scandium monoarsenide (P6$_{3}$/mmc, no. 194) | r2SCAN meta-GGA | shear modulus 62 GPa | Young's modulus 151 GPa